Simulation summary

According to r²SCAN, IrCo (Pm-3m) (remark: not the ground state) has a volume per atom of 13.1 Å3/atom.